Computed values

PBEsol run on 4H-SiC (space group P63mc), Bi migration by the vacancy mechanism, path: the lowest for long-range travel within one plane, on Si's site, paired with a vacancy of Si, charge +1 (remark: not checked against measurements) finished: migration barrier = 6.97 eV
optB86b-vdW on r2SCAN geometries run on TaC (tantalum monocarbide) (space group Fm-3m), interstitial Au (Au_i) diffusion (remark: not checked against measurements) finished: migration barrier (in all three dimensions) = 3.52 eV, solution energy at the highest saddle (against bulk Au) = 13.60 eV, energy of the true interstitial above the lowest form, where it takes a host atom's site = 1.71 eV, migration barrier as a true interstitial, never resting on a host atom's site = 1.80 eV
optB86b-vdW on r2SCAN geometries run on CoSi2 (cobalt disilicide) (space group Fm-3m), interstitial Mn (Mn_i) diffusion (remark: not checked against measurements) finished: migration barrier (in all three dimensions) = 2.86 eV, solution energy at the highest saddle (against bulk Mn) = 2.29 eV
RPBE run on HfSi (hafnium monosilicide) (space group Pnma), V_Hf-V_Si divacancy (remark: the same calculation in r2SCAN missed its lab check on diffusion in compounds; a lower path may exist) finished: migration barrier (along a) = 2.07 eV, activation energy of diffusion, formation plus migration (along a, stoichiometric crystal at 300 °C) = 5.51 eV, migration barrier (along c) = 2.07 eV, activation energy of diffusion, formation plus migration (along c, stoichiometric crystal at 300 °C) = 5.51 eV
RPBE run on AuAl (space group P21/m), Al vacancy, cell with β = 92° (remark: the same calculation in r2SCAN missed its lab check on diffusion in compounds) finished: migration barrier (along b) = 0.62 eV, activation energy of diffusion, formation plus migration (along b, stoichiometric crystal at 300 °C) = 1.29 eV, migration barrier counted from the lowest metastable state on its path (along b) = 0.47 eV
HSE06 run on HfZrO4 (HZO) (space group Pc), interstitial F (F_i) diffusion, an ordered alloy, path: the lowest for long-range travel along one line, charge -1 (remark: not checked against measurements) finished: migration barrier = 0.87 eV
PBEsol run on Al vacancy in the terminating Al layer of C2/m CuAl(11-1), top atoms shifted to the lowest form found in the cut's own cell, cell with β = 125° (remark: the same calculation in r2SCAN missed its lab check on pure metals' adatoms; this form of the face wouldn't be stable in equilibrium; the path runs obliquely to this direction) finished: migration barrier (along [1-10]) = 0.86 eV, activation energy of diffusion, formation plus migration (along [1-10], stoichiometric crystal at 300 °C) = 1.08 eV, migration barrier (across [1-10]) = 0.86 eV, activation energy of diffusion, formation plus migration (across [1-10], stoichiometric crystal at 300 °C) = 1.08 eV
r2SCAN run on Ti2AlC (space group P63/mmc), vacancy-mediated Mo diffusion, on Al's site, paired with a vacancy of Al (remark: not checked against measurements; an upper bound; activation energies built on it missed their lab check) finished: migration barrier (within the (001) plane) = 0.93 eV, top of the highest hop in which the guest moves (above the lowest guest-vacancy pair) = 0.74 eV
RPBE run on diffusion of the Si vacancy along the coincidence interface of C54 TiSi2(001) with bcc Ta(110), matched at 6:15 surface cells, rotated by 10.7°, Ta strained by 1.6% and 0.2%, with a the shortest axis and c the longest (remark: the same calculation in r2SCAN missed its lab check; an idealized interface) finished: migration barrier (along [110]) = 1.65 eV, migration barrier (in the plane, perpendicular to [110]) = 1.65 eV, migration barrier in the easiest direction minus the bulk's = 1.24 eV, migration barrier in the easiest direction minus the bulk's, plus the segregation energy = -0.57 eV
PBEsol run on diffusion of the Ir self-interstitial in bulk CsCl-type IrAl (remark: not checked against measurements) finished: migration barrier = 0.61 eV
RPBE on r2SCAN geometries run on Ti2AlN (space group P63/mmc), Cu migration by the vacancy mechanism, on Al's site, paired with a vacancy of Al (remark: not checked against measurements; activation energies built on it missed their lab check) finished: migration barrier (within the (001) plane) = 0.73 eV, top of the highest hop in which the guest moves (above the lowest guest-vacancy pair) = 0.63 eV
optB86b-vdW on r2SCAN geometries run on Ir (iridium) (space group Fm-3m), vacancy-mediated Li diffusion, on Ir's site, paired with a vacancy of Ir (remark: not checked against measurements) finished: migration barrier (in all three dimensions) = 2.30 eV, top of the highest hop in which the guest moves (above the lowest guest-vacancy pair) = 0.71 eV, solute-vacancy binding energy (positive if they attract) = -0.08 eV
HSE06 on r2SCAN geometries run on Mo2C (dimolybdenum carbide) (space group Pbcn), interstitial Ru (Ru_i) diffusion, axes a < c < b (remark: not checked against measurements; a lower, disordered structure isn't counted; a hybrid on so coarse a k-mesh is unreliable in a metal) finished: migration barrier (along [001]) = 0.77 eV
PBEsol on r2SCAN geometries run on WC (tungsten carbide) (space group P-6m2), interstitial Mn (Mn_i) diffusion (remark: not checked against measurements) finished: migration barrier (within the (001) plane) = 2.77 eV, upper bound on the migration barrier (in all three dimensions) = 4.40 eV, solution energy at the highest saddle (against bulk Mn) = 9.29 eV
PBEsol run on diffusion of the Si self-interstitial along the coincidence interface of tetragonal WSi2(110) with N-terminated TiN(111), matched at 4:9 surface cells, rotated by 0.2°, TiN strained by 1.2% and 0.4% (remark: the same calculation in r2SCAN missed its lab check; an idealized interface) finished: migration barrier (along [-111]) = 1.36 eV, migration barrier (in the plane, perpendicular to [-111]) = 1.36 eV, migration barrier in the easiest direction minus the bulk's = 0.93 eV, migration barrier in the easiest direction minus the bulk's, plus the segregation energy = -5.82 eV
PBEsol on r2SCAN geometries run on HfN (hafnium mononitride) (space group Fm-3m), interstitial Na (Na_i) diffusion (remark: not checked against measurements) finished: migration barrier (in all three dimensions) = 1.27 eV, solution energy at the highest saddle (against bulk Na) = 11.17 eV